Relaxed structures from a DFT study of these cases:
- a Si dangling bond (backed by three N) with added F near the interface of Si3N4 on GaN(1-100)
- a Si dangling bond (backed by three N) near the interface of Si3N4 on GaN(1-100)

They can include metastable forms and reference structures, such as a clean host or a free molecule. Learned potentials proposed many of the starting structures, and made any amorphous part.

A periodic cell (FGa80H18N150Si50, charge -1), relaxed in r2SCAN:
299
Lattice="12.7344 0 0 0 10.3688 0 -0.7444 -0.0573 24.4299" pbc="T T T"
H 7.706 9.895 0.001
Ga 4.661 2.405 0.449
Ga 7.768 2.576 0.446
Ga 10.915 2.407 0.529
N 4.533 4.448 0.527
N 1.408 9.59 0.643
Ga 1.447 2.516 0.678
N 1.271 4.56 0.696
N 7.666 4.591 0.705
N 10.822 9.658 0.74
N 10.804 4.425 0.766
Ga 1.257 7.67 0.908
Ga 4.529 7.732 0.913
N 4.72 9.676 0.853
Ga 7.696 7.696 0.963
Ga 10.818 7.699 0.951
N 7.753 9.635 0.987
Ga 12.524 10.316 1.531
N 3.084 1.918 1.618
N 9.312 1.934 1.56
N 12.523 1.902 1.571
N 6.234 1.975 1.577
Ga 2.93 5.122 1.571
Ga 3.014 10.327 1.64
Ga 6.078 5.114 1.681
Ga 9.255 5.118 1.742
Ga 12.423 5.12 1.693
Ga 6.203 0.04 1.791
Ga 9.335 -0.002 1.752
N 2.897 7.072 1.757
N 6.078 7.051 1.835
N 9.255 7.055 1.893
N 12.401 7.076 1.858
Ga 9.325 2.547 3.446
Ga 12.508 2.53 3.438
Ga 6.17 2.562 3.449
N 2.958 4.506 3.444
N 12.516 9.706 3.437
Ga 3.014 2.553 3.451
N 6.114 4.501 3.511
N 12.48 4.481 3.521
N 2.968 9.69 3.48
N 9.292 4.486 3.557
Ga 2.926 7.727 3.566
Ga 6.113 7.743 3.613
Ga 12.468 7.749 3.622
N 6.155 9.705 3.589
N 9.341 9.703 3.57
Ga 9.295 7.742 3.654
N 1.389 1.926 4.374
N 4.585 1.926 4.415
N 7.747 1.927 4.415
N 10.923 1.918 4.399
Ga 1.36 5.135 4.402
Ga 4.523 5.151 4.428
Ga 1.368 10.341 4.383
Ga 4.543 10.344 4.441
Ga 10.952 10.339 4.427
Ga 7.703 5.149 4.46
Ga 10.898 5.135 4.461
N 1.343 7.092 4.486
N 4.511 7.103 4.497
N 7.693 7.098 4.532
N 10.889 7.09 4.538
Ga 7.749 10.349 4.473
Ga 1.382 2.56 6.233
N 1.373 9.701 6.232
Ga 4.572 2.571 6.259
Ga 7.746 2.567 6.266
Ga 10.93 2.553 6.257
N 1.377 4.512 6.256
N 4.55 4.522 6.271
N 7.719 4.513 6.292
N 10.908 4.503 6.299
Ga 1.359 7.742 6.302
Ga 7.713 7.749 6.341
Ga 10.901 7.739 6.345
Ga 4.536 7.753 6.316
N 4.542 9.709 6.271
N 7.747 9.702 6.288
N 10.948 9.696 6.269
Ga 6.146 -0.011 7.164
N -0.201 1.92 7.185
N 2.972 1.937 7.18
N 6.156 1.943 7.207
N 9.341 1.924 7.194
Ga -0.218 5.138 7.194
Ga 9.309 5.143 7.225
Ga 2.962 5.158 7.201
Ga 6.136 5.163 7.219
N 2.947 7.111 7.221
N 6.121 7.116 7.245
N 9.3 7.096 7.245
N 12.506 7.093 7.218
Ga -0.197 10.335 7.187
Ga 9.349 10.34 7.172
Ga 2.949 10.351 7.175
Ga -0.189 2.543 9.044
Ga 2.988 2.592 9.024
Ga 9.349 2.559 9.048
N -0.206 4.494 9.03
N 2.99 4.54 9.047
Ga -0.241 7.732 9.041
Ga 2.956 7.764 9.042
N -0.179 9.688 9.023
N 2.965 9.72 9.007
N 6.158 9.73 8.973
N 9.346 9.686 8.981
Ga 6.173 2.6 9.059
N 6.154 4.542 9.056
N 9.298 4.506 9.064
Ga 9.285 7.732 9.075
Ga 6.137 7.776 9.074
Ga 4.575 0.042 9.865
Ga 7.76 -0.01 9.874
N 1.356 7.102 9.937
N 10.892 7.054 9.93
Ga 10.937 10.299 9.905
N 1.424 1.92 9.977
N 10.951 1.885 9.963
N 4.564 2 9.99
N 7.767 1.953 9.995
Ga 1.383 5.143 9.957
Ga 10.916 5.102 9.95
Ga 4.585 5.188 10.006
Ga 7.716 5.163 10.046
N 4.538 7.138 9.977
N 7.697 7.114 10.038
Ga 1.401 10.335 9.986
N 7.768 9.695 11.64
N 4.633 9.79 11.634
Ga 1.306 7.753 11.74
N 10.951 9.598 11.68
Ga 1.474 2.54 11.821
Ga 10.986 2.47 11.825
Ga 4.589 2.689 11.847
N 10.916 4.413 11.753
N 1.42 4.486 11.778
Ga 10.834 7.657 11.752
Ga 4.503 7.835 11.781
N 1.443 9.709 11.843
Ga 7.817 2.607 11.863
N 4.63 4.636 11.866
N 7.675 4.558 11.905
Ga 7.663 7.772 11.9
Ga 6.239 0.06 12.552
N 6.188 1.983 12.641
N -0.296 6.988 12.609
Ga 9.37 10.159 12.626
N -0.082 1.868 12.73
Ga -0.219 4.984 12.714
Ga 2.962 5.19 12.749
N 2.866 7.122 12.693
Ga -0.22 10.264 12.744
Ga 3.154 -0.019 12.752
N 9.395 1.748 12.788
Ga 9.347 4.969 12.798
N 9.282 6.952 12.767
N 3.072 1.945 12.928
N 6.014 7.383 12.933
Ga 6.137 5.314 13.047
H 6.171 2.168 13.647
N 3.861 9.188 14.133
H 11.951 9.889 14.115
Si 2.684 8.008 14.221
N 8.964 9.21 14.204
N -0.291 4.061 14.348
Si -0.287 7.469 14.271
Si -0.076 2.401 14.444
N 9.314 3.892 14.377
N 3.213 4.361 14.386
Si 5.47 8.576 14.368
N 6.386 9.994 14.383
Si 9.605 2.198 14.518
Si 9.29 7.557 14.45
Si 2.963 2.675 14.596
N 1.075 8.495 14.59
N 6.045 5.009 14.991
N 10.898 7.544 14.956
N 11.196 1.78 15.092
Si 7.897 10.059 15.203
N 1.467 2.144 15.292
N 0.315 6.319 15.348
Si 4.501 4.43 15.518
N 8.444 6.335 15.498
H 11.211 0.928 15.639
N 8.618 1.238 15.644
N 2.884 7.17 15.679
N 4.295 2.658 15.788
Si -0.332 4.873 15.839
N 5.584 7.583 15.754
Si 9.21 4.689 15.87
H 10.967 7.307 15.94
Si 6.782 6.321 16.042
Si 1.276 7.471 16.073
H 7.366 3.504 16.475
N 10.807 4.876 16.515
N 7.709 9.053 16.558
Si 4.199 7.12 16.688
H 6.73 8.836 16.713
N 2.24 0.101 16.86
N 8.293 3.563 16.898
Si 1.632 1.769 17.031
N 4.268 5.376 16.974
N 0.665 4.698 17.245
H 1.581 5.125 17.184
Si 8.709 1.886 17.334
Si 4.431 2.231 17.459
N 0.792 8.021 17.553
H 9.933 9.761 17.577
N 0.149 2.159 17.817
Si 1.044 9.728 17.826
N 6.616 6.252 17.899
N 12.051 9.953 17.927
N 4.804 0.587 18.008
Si 8.566 9.466 17.967
N 2.85 2.483 18.123
Si 10.903 5.335 18.142
N 3.849 8.091 18.078
Si 3.433 9.843 18.084
N 5.631 3.289 18.217
Si 5.367 5.09 18.248
N 7.763 0.666 18.313
N 10.141 2.116 18.325
N 10.924 7.035 18.319
Si 12.085 8.234 18.475
Si 0.388 3.705 18.608
Si 11.638 1.067 18.769
H 2.305 6.202 18.874
Si 6.229 0.268 19.017
N 9.367 5.127 18.997
N 8.477 8.064 18.967
N 11.615 4.198 19.245
N 2.099 9.836 19.213
Si 6.878 7.504 19.274
Si 9.995 3.509 19.439
Si 9.561 6.834 19.404
Si 3.397 7.006 19.416
N 6.058 8.998 19.398
N 4.734 5.841 19.702
F 0.161 1.134 19.847
Si 2.754 2.834 19.864
Si 5.81 2.765 19.887
N 1.556 4.105 19.879
H 7.522 4.346 19.888
N -0.165 8.388 20.088
H 5.319 8.921 20.093
N 10.77 0.309 20.465
N 6.026 1.167 20.5
N 4.323 3.244 20.475
Si 1.455 8.97 20.522
N 6.958 3.842 20.577
N 2.796 7.844 20.815
N 9.442 2.829 20.959
H 12.04 3.177 20.967
N 9.982 6.881 21.032
N 6.874 7.204 21
N 2.21 1.83 21.13
Si 4.749 4.777 21.098
H 10.693 6.171 21.239
Si 11.796 9.483 21.21
H 7.008 6.244 21.281
Si 1.707 4.927 21.433
Si 10.531 1.613 21.587
H 2.983 1.477 21.69
N 12.011 2.466 21.695
N 0.642 9.764 21.84
Si 8.013 3.228 21.872
N 3.31 5.156 21.864
Si 0.921 2.273 22.18
Si 5.878 0.997 22.284
N 1.123 6.356 22.328
Si 9.773 7.794 22.426
Si 6.921 8.246 22.439
H 11.526 3.86 22.481
Si 2.569 7.436 22.49
N 1.16 3.891 22.65
N 10.992 8.986 22.643
N 5.547 4.831 22.68
N 8.498 8.997 22.668
N 5.722 9.572 22.664
N 7.093 2.097 22.903
N 8.413 4.59 22.867
N 11.411 4.823 22.865
N 2.658 9.158 23.123
N 4.407 1.242 23.292
N 10.059 1.281 23.254
Si 0.292 5.171 23.405
Si 4.031 5.262 23.415
Si 9.814 9.974 23.426
Si 1.188 10.059 23.399
Si 6.957 5.317 23.523
Si 4.159 9.904 23.52
N 1.035 1.367 23.608
Si 9.92 5.125 23.591
N 3.689 6.89 23.67
N 6.849 7.014 23.651
N 9.836 6.78 23.77
H 0.02 6.808 24.075

A periodic cell (FGa80H18N150Si50, charge +1), relaxed in r2SCAN:
299
Lattice="12.7344 0 0 0 10.3688 0 -0.7444 -0.0573 24.4299" pbc="T T T"
Ga 10.928 2.451 0.546
Ga 7.8 2.584 0.46
Ga 4.756 2.434 0.554
N 4.566 4.439 0.565
N 1.478 9.615 0.558
N 1.288 4.625 0.713
N 7.697 4.599 0.705
N 10.858 9.705 0.676
N 10.831 4.466 0.751
N 4.736 9.675 0.842
Ga 1.352 2.638 0.869
Ga 1.293 7.689 0.9
Ga 4.561 7.736 0.943
Ga 10.841 7.739 0.924
Ga 7.723 7.709 0.958
N 7.78 9.647 0.971
N 9.333 1.949 1.548
Ga 12.56 10.354 1.498
N 3.062 1.937 1.576
N 6.287 1.972 1.62
Ga 2.962 5.152 1.602
Ga 3.037 10.334 1.634
Ga 9.365 0.012 1.735
N 12.463 1.934 1.67
Ga 6.125 5.133 1.712
Ga 9.282 5.141 1.75
Ga 12.426 5.18 1.716
Ga 6.229 0.03 1.796
N 2.918 7.093 1.761
N 6.118 7.063 1.845
N 12.425 7.131 1.841
N 9.293 7.08 1.872
N 2.966 4.512 3.447
N 12.534 9.727 3.407
Ga 3.013 2.56 3.463
Ga 6.19 2.57 3.489
Ga 9.334 2.558 3.46
Ga 12.482 2.556 3.513
N 6.13 4.507 3.524
N 12.486 4.509 3.524
N 2.976 9.708 3.465
N 9.359 9.717 3.547
N 9.306 4.498 3.552
Ga 2.938 7.744 3.579
Ga 6.135 7.749 3.631
Ga 9.314 7.756 3.647
Ga 12.482 7.775 3.622
N 6.169 9.709 3.587
N 1.392 1.939 4.38
N 4.585 1.93 4.407
N 7.763 1.93 4.426
N 10.908 1.926 4.433
Ga 1.368 5.15 4.418
Ga 4.534 5.157 4.441
Ga 4.553 10.348 4.443
Ga 10.965 10.348 4.425
Ga 1.373 10.354 4.383
Ga 7.72 5.156 4.475
Ga 10.904 5.154 4.477
N 1.353 7.105 4.481
N 4.524 7.109 4.493
N 7.719 7.105 4.529
N 10.905 7.106 4.53
Ga 7.767 10.352 4.475
N 1.374 9.704 6.224
Ga 1.385 2.563 6.25
Ga 4.569 2.571 6.267
Ga 7.749 2.567 6.284
Ga 10.922 2.557 6.287
N 1.379 4.514 6.258
N 4.549 4.521 6.273
N 7.723 4.513 6.297
N 10.908 4.506 6.303
Ga 1.362 7.746 6.306
Ga 7.722 7.75 6.346
Ga 10.906 7.742 6.346
Ga 4.54 7.754 6.321
N 4.543 9.708 6.265
N 7.753 9.702 6.284
N 10.952 9.698 6.26
Ga 6.148 -0.015 7.164
N -0.2 1.919 7.191
N 2.973 1.933 7.185
N 6.152 1.939 7.208
N 9.337 1.92 7.21
Ga -0.217 5.138 7.2
Ga 9.31 5.144 7.233
Ga 2.963 5.157 7.208
Ga 6.135 5.16 7.225
N 2.949 7.109 7.218
N 6.125 7.113 7.24
N 9.307 7.095 7.245
N 12.509 7.092 7.216
Ga -0.195 10.334 7.189
Ga 2.948 10.347 7.176
Ga 9.354 10.337 7.176
Ga 2.981 2.582 9.034
N -0.212 4.484 9.032
N 2.982 4.53 9.049
Ga -0.245 7.725 9.041
Ga 2.95 7.755 9.042
N -0.184 9.68 9.021
N 2.957 9.71 9.005
N 6.149 9.723 8.972
N 9.343 9.678 8.982
Ga -0.194 2.534 9.052
Ga 6.16 2.591 9.066
Ga 9.34 2.551 9.059
N 6.142 4.533 9.059
N 9.29 4.498 9.066
Ga 9.284 7.725 9.077
Ga 6.13 7.769 9.072
Ga 4.564 0.031 9.866
Ga 7.753 -0.019 9.869
Ga 10.909 5.094 9.946
N 10.889 7.045 9.933
N 1.35 7.09 9.938
Ga 10.934 10.287 9.906
N 1.417 1.906 9.986
N 7.755 1.942 9.998
N 10.945 1.873 9.966
N 4.552 1.989 10.004
Ga 1.376 5.132 9.958
Ga 4.574 5.174 10.01
Ga 7.706 5.154 10.039
N 4.532 7.125 9.974
N 7.691 7.104 10.032
Ga 1.395 10.321 9.988
N 7.754 9.682 11.635
N 4.612 9.776 11.636
N 10.898 4.397 11.748
Ga 1.293 7.733 11.74
N 10.945 9.583 11.685
Ga 1.456 2.522 11.826
Ga 10.971 2.455 11.819
N 1.404 4.466 11.779
Ga 10.829 7.642 11.754
Ga 4.486 7.819 11.771
N 1.43 9.689 11.849
Ga 7.794 2.596 11.858
Ga 4.565 2.671 11.864
N 7.656 4.548 11.9
N 4.606 4.618 11.877
Ga 7.648 7.76 11.888
Ga 6.222 0.05 12.536
N 6.169 1.97 12.647
N -0.304 6.961 12.625
Ga 9.356 10.144 12.613
N -0.1 1.846 12.739
Ga -0.238 4.963 12.695
N 2.852 7.101 12.695
Ga -0.232 10.242 12.742
N 9.379 1.733 12.783
Ga 9.33 4.96 12.778
Ga 2.94 5.168 12.755
N 9.268 6.942 12.761
Ga 3.135 10.33 12.757
N 5.998 7.369 12.928
N 3.032 1.924 12.967
Ga 6.122 5.299 13.028
H 6.158 2.145 13.654
N 3.838 9.169 14.143
H 11.969 9.89 14.133
Si 2.668 7.982 14.217
N 8.963 9.205 14.205
N -0.318 4.039 14.334
Si -0.301 7.425 14.29
Si 5.452 8.556 14.345
Si -0.114 2.378 14.44
N 9.29 3.881 14.362
N 3.164 4.343 14.407
Si 9.278 7.548 14.435
N 6.364 9.975 14.365
Si 9.576 2.192 14.499
Si 2.914 2.656 14.627
N 1.057 8.452 14.61
N 6.025 4.994 14.98
N 10.88 7.52 14.957
N 11.162 1.778 15.121
Si 7.869 10.044 15.176
N 1.398 2.14 15.375
N 0.28 6.287 15.41
H 11.166 0.848 15.525
Si 4.481 4.417 15.504
N 8.425 6.327 15.49
N 8.57 1.235 15.619
N 2.874 7.131 15.672
N 5.577 7.573 15.742
N 4.284 2.642 15.783
Si 9.17 4.686 15.841
Si -0.37 4.824 15.825
H 10.936 7.303 15.945
Si 6.764 6.308 16.02
Si 1.275 7.436 16.08
H 7.321 3.515 16.422
N 10.77 4.85 16.5
N 7.682 9.052 16.542
Si 4.196 7.107 16.665
H 6.707 8.805 16.683
N 2.23 0.105 16.886
N 8.235 3.566 16.877
N 4.271 5.361 16.969
Si 1.602 1.743 17.1
H 1.587 4.858 17.077
N 0.646 4.497 17.203
Si 8.635 1.886 17.28
Si 4.436 2.219 17.438
N 0.802 8.011 17.563
H 9.903 9.777 17.565
Si 1.044 9.711 17.84
N 6.609 6.254 17.896
Si 8.53 9.472 17.938
N 12.05 9.943 17.925
N 4.785 0.589 18.02
N 2.846 2.513 18.096
Si 10.845 5.355 18.1
N 3.847 8.09 18.055
Si 3.435 9.83 18.087
Si 5.373 5.082 18.235
N 7.736 0.67 18.309
N 0.23 2 18.255
N 10.094 2.119 18.256
N 5.587 3.274 18.261
N 10.896 7.045 18.286
Si 12.084 8.207 18.452
Si 11.485 1.039 18.679
Si 0.344 3.705 18.679
H 2.333 6.171 18.762
Si 6.209 0.266 19.027
N 9.318 5.144 18.958
N 8.46 8.087 18.96
N 11.562 4.232 19.218
N 2.095 9.847 19.232
Si 6.864 7.506 19.265
Si 9.934 3.528 19.373
Si 9.535 6.851 19.379
Si 3.403 6.968 19.353
N 6.037 8.996 19.413
Si 2.767 2.954 19.748
N 4.727 5.808 19.688
Si 5.737 2.747 19.922
N 1.563 4.176 19.886
H 7.426 4.34 19.886
N -0.147 8.35 20.065
H 5.309 8.917 20.119
N 11.01 0.421 20.332
N 5.997 1.164 20.514
Si 1.49 8.905 20.498
N 4.237 3.236 20.554
N 6.883 3.848 20.601
F 2.031 1.821 20.713
H 12.051 3.336 20.779
N 2.8 7.769 20.761
N 9.404 2.831 20.89
N 9.98 6.885 21
N 6.878 7.191 20.99
Si 4.79 4.801 21.117
Si 11.862 9.488 21.148
H 10.697 6.182 21.194
H 7.149 6.256 21.265
N 12.056 2.517 21.377
Si 1.75 4.965 21.44
Si 10.555 1.685 21.5
N 0.689 9.799 21.769
Si 7.998 3.234 21.871
N 3.35 5.272 21.882
Si 5.899 0.991 22.303
Si 0.701 2.346 22.286
N 1.15 6.351 22.338
H 11.524 3.927 22.366
Si 2.702 7.307 22.447
Si 9.798 7.822 22.384
Si 6.951 8.245 22.426
N 10.994 9.052 22.531
N 1.24 3.878 22.632
N 8.524 9.02 22.631
N 5.571 4.801 22.703
N 5.76 9.563 22.653
N 8.442 4.601 22.845
N 7.12 2.095 22.906
N 11.451 4.818 22.854
N 2.762 9.045 23.039
N 1.765 1.241 23.197
N 10.12 1.334 23.159
N 4.469 1.223 23.347
Si 1.33 9.922 23.309
Si 0.327 5.187 23.423
Si 9.843 10.026 23.371
Si 4.085 5.24 23.468
Si 6.987 5.321 23.529
Si 4.213 9.868 23.514
H 2.566 1.707 23.599
Si 9.949 5.151 23.576
N 6.899 7.016 23.64
N 0.337 1.559 23.747
N 9.912 6.814 23.729
N 3.763 6.86 23.721
H 0.027 6.804 24.076
H 6.98 9.851 24.416

A periodic cell (FGa80H18N150Si50, charge +1), relaxed in r2SCAN:
299
Lattice="12.7344 0 0 0 10.3688 0 -0.7444 -0.0573 24.4299" pbc="T T T"
H 7.716 9.916 0
Ga 4.686 2.422 0.467
Ga 10.936 2.447 0.539
Ga 7.787 2.592 0.464
N 4.553 4.463 0.538
N 1.422 9.594 0.621
Ga 1.464 2.526 0.746
N 10.83 4.463 0.75
N 1.293 4.572 0.714
N 7.694 4.606 0.708
N 10.844 9.691 0.692
Ga 1.28 7.684 0.947
Ga 4.56 7.749 0.947
Ga 10.832 7.729 0.94
N 4.738 9.692 0.86
Ga 7.716 7.716 0.973
N 7.771 9.653 0.984
N 9.339 1.95 1.546
Ga 12.532 10.328 1.535
N 3.102 1.924 1.623
N 12.534 1.914 1.572
N 6.253 1.986 1.579
Ga 2.955 5.13 1.599
Ga 9.356 0.013 1.745
Ga 6.107 5.126 1.7
Ga 12.438 5.141 1.713
Ga 3.037 10.333 1.658
Ga 6.225 0.051 1.807
Ga 9.28 5.136 1.752
N 2.918 7.082 1.762
N 6.107 7.061 1.844
N 9.284 7.074 1.882
N 12.413 7.1 1.855
N 12.526 9.714 3.426
Ga 12.515 2.539 3.458
Ga 3.027 2.558 3.472
Ga 6.182 2.569 3.463
Ga 9.338 2.555 3.454
N 2.97 4.509 3.453
N 6.127 4.506 3.516
N 12.489 4.489 3.523
N 2.977 9.693 3.481
N 9.306 4.493 3.553
Ga 2.939 7.731 3.585
Ga 6.131 7.748 3.63
Ga 12.476 7.758 3.633
N 6.167 9.71 3.592
N 9.356 9.712 3.555
Ga 9.311 7.75 3.655
N 1.399 1.928 4.374
N 4.596 1.926 4.418
N 7.761 1.929 4.411
N 10.932 1.922 4.399
Ga 1.37 5.138 4.416
Ga 4.537 5.152 4.441
Ga 1.375 10.344 4.389
Ga 10.961 10.343 4.432
Ga 10.907 5.141 4.473
Ga 7.717 5.152 4.47
N 1.351 7.095 4.484
N 4.525 7.104 4.498
N 7.713 7.101 4.531
N 10.901 7.095 4.536
Ga 4.555 10.345 4.451
Ga 7.764 10.351 4.477
Ga 1.386 2.557 6.243
N 1.374 9.697 6.229
Ga 4.575 2.568 6.269
Ga 7.749 2.564 6.272
Ga 10.932 2.551 6.266
N 1.38 4.508 6.258
N 4.552 4.517 6.276
N 7.722 4.51 6.293
N 10.911 4.5 6.3
Ga 1.362 7.739 6.309
Ga 4.54 7.75 6.325
Ga 7.721 7.746 6.346
Ga 10.905 7.737 6.35
N 4.544 9.704 6.273
N 7.752 9.7 6.286
N 10.951 9.694 6.265
Ga 6.149 -0.017 7.167
N -0.199 1.914 7.186
N 2.974 1.93 7.183
N 6.158 1.936 7.209
N 9.343 1.919 7.193
Ga -0.216 5.133 7.199
Ga 9.311 5.139 7.228
Ga 2.964 5.152 7.207
Ga 6.138 5.157 7.224
N 2.949 7.104 7.221
N 6.126 7.11 7.244
N 9.305 7.091 7.246
N 12.509 7.087 7.218
Ga -0.195 10.33 7.19
Ga 2.949 10.344 7.179
Ga 9.353 10.335 7.175
Ga -0.193 2.533 9.046
Ga 9.343 2.55 9.048
Ga 2.982 2.581 9.03
N -0.211 4.483 9.031
Ga -0.244 7.723 9.041
Ga 2.951 7.753 9.043
N -0.183 9.678 9.023
N 2.958 9.708 9.008
N 6.15 9.721 8.975
N 9.342 9.677 8.982
Ga 6.163 2.589 9.064
N 2.983 4.528 9.051
N 6.144 4.531 9.059
N 9.291 4.496 9.063
Ga 9.283 7.724 9.076
Ga 6.131 7.767 9.073
Ga 4.565 0.03 9.866
Ga 7.754 -0.02 9.869
Ga 10.909 5.093 9.944
N 10.889 7.044 9.933
N 1.351 7.089 9.94
Ga 10.933 10.288 9.904
N 1.417 1.905 9.984
N 7.76 1.942 9.994
N 10.946 1.873 9.962
N 4.554 1.988 10.002
Ga 1.377 5.13 9.958
Ga 4.575 5.173 10.009
Ga 7.708 5.153 10.038
N 4.532 7.123 9.976
N 7.692 7.103 10.034
Ga 1.396 10.321 9.988
N 7.755 9.682 11.636
N 4.613 9.775 11.638
N 10.899 4.4 11.748
Ga 1.294 7.735 11.74
N 10.944 9.586 11.684
Ga 1.456 2.524 11.823
Ga 10.97 2.458 11.814
N 1.404 4.468 11.782
Ga 10.828 7.645 11.751
Ga 4.487 7.818 11.772
N 1.431 9.691 11.85
Ga 7.796 2.597 11.852
Ga 4.568 2.671 11.859
N 7.657 4.548 11.901
N 4.608 4.618 11.877
Ga 7.648 7.76 11.888
Ga 6.223 0.05 12.537
N 6.172 1.97 12.644
N -0.305 6.967 12.623
Ga 9.356 10.148 12.611
N -0.101 1.85 12.736
Ga -0.238 4.966 12.699
N 2.852 7.103 12.698
Ga -0.233 10.246 12.737
N 9.378 1.737 12.78
Ga 9.331 4.963 12.778
Ga 2.943 5.17 12.753
N 9.268 6.946 12.763
Ga 3.136 10.331 12.757
N 5.998 7.368 12.931
N 3.037 1.926 12.962
Ga 6.122 5.298 13.03
H 6.164 2.148 13.65
N 3.839 9.171 14.147
H 11.969 9.887 14.128
Si 2.669 7.985 14.22
N 8.966 9.212 14.206
N -0.321 4.042 14.341
Si -0.302 7.435 14.285
Si 5.452 8.555 14.347
Si -0.118 2.381 14.437
N 9.297 3.887 14.364
N 3.171 4.344 14.405
Si 9.279 7.554 14.436
N 6.364 9.974 14.366
Si 9.574 2.196 14.496
Si 2.917 2.658 14.618
N 1.058 8.459 14.613
N 6.024 4.992 14.987
N 10.881 7.526 14.961
N 11.159 1.774 15.113
Si 7.869 10.048 15.176
N 1.404 2.144 15.358
N 0.282 6.291 15.395
H 11.162 0.842 15.512
Si 4.48 4.416 15.51
N 8.428 6.331 15.49
N 8.563 1.242 15.617
N 2.873 7.138 15.679
N 5.576 7.57 15.745
N 4.269 2.642 15.797
Si 9.175 4.691 15.844
Si -0.368 4.834 15.831
H 10.939 7.293 15.945
Si 6.768 6.308 16.021
Si 1.269 7.439 16.077
H 7.318 3.528 16.39
N 10.773 4.849 16.512
N 7.685 9.052 16.541
Si 4.196 7.098 16.67
H 6.711 8.799 16.678
N 2.225 0.11 16.896
N 8.22 3.579 16.866
N 4.263 5.357 16.979
Si 1.586 1.751 17.076
H 1.579 4.951 17.12
N 0.649 4.558 17.224
Si 8.614 1.9 17.275
Si 4.425 2.217 17.449
N 0.787 8.005 17.561
H 9.899 9.784 17.579
Si 1.043 9.7 17.839
N 6.612 6.258 17.897
Si 8.523 9.475 17.942
N 12.049 9.945 17.938
N 4.777 0.585 18.019
N 0.144 2.054 18.089
N 2.829 2.506 18.126
Si 10.849 5.341 18.119
N 3.859 8.073 18.064
Si 3.443 9.809 18.076
Si 5.378 5.088 18.237
N 7.722 0.673 18.302
N 10.059 2.128 18.262
N 5.591 3.276 18.254
N 10.898 7.034 18.305
Si 12.076 8.207 18.461
Si 11.459 1.062 18.64
Si 0.337 3.712 18.666
H 2.316 6.203 18.867
Si 6.202 0.268 19.026
N 9.319 5.136 18.974
N 8.459 8.087 18.962
N 11.563 4.214 19.246
N 2.118 9.767 19.222
Si 6.86 7.512 19.274
Si 9.938 3.522 19.403
Si 9.531 6.847 19.388
Si 3.427 6.99 19.403
N 6.031 9.002 19.417
N 4.746 5.82 19.697
Si 2.816 3.021 19.763
Si 5.782 2.759 19.912
N 1.546 4.164 19.914
H 7.473 4.362 19.899
N -0.155 8.366 20.077
H 5.328 8.927 20.149
F 1.043 1.329 20.152
N 11.063 0.497 20.341
N 5.995 1.17 20.51
N 4.291 3.254 20.548
Si 1.482 8.875 20.514
N 6.927 3.849 20.597
N 2.84 7.812 20.819
N 9.436 2.836 20.93
N 2.082 1.818 20.989
H 12.088 3.313 20.959
N 9.967 6.889 21.008
N 6.87 7.214 21.003
Si 4.805 4.815 21.13
H 2.635 0.993 21.248
H 10.676 6.179 21.216
Si 11.877 9.529 21.155
H 7.117 6.276 21.287
Si 1.749 5.017 21.468
Si 10.594 1.708 21.56
N 12.074 2.556 21.639
N 0.713 9.783 21.803
Si 8.014 3.242 21.887
N 3.356 5.219 21.877
Si 5.88 1.009 22.302
Si 0.872 2.392 22.323
N 1.161 6.417 22.359
Si 9.786 7.837 22.384
Si 6.934 8.265 22.445
H 11.563 3.937 22.483
Si 2.64 7.455 22.513
N 10.979 9.079 22.517
N 8.511 9.037 22.637
N 1.248 3.959 22.692
N 5.577 4.842 22.705
N 5.735 9.59 22.674
N 7.107 2.107 22.908
N 8.446 4.615 22.855
N 11.461 4.885 22.863
N 2.692 9.183 23.108
N 10.124 1.325 23.197
N 4.396 1.264 23.28
Si 4.068 5.286 23.447
Si 9.826 10.025 23.39
Si 1.21 10.055 23.399
Si 0.324 5.249 23.461
Si 6.992 5.338 23.538
Si 4.183 9.926 23.54
N 1.029 1.377 23.619
Si 9.953 5.173 23.584
N 9.893 6.837 23.734
N 3.746 6.921 23.695
N 6.892 7.034 23.653
H 0.007 6.778 24.124
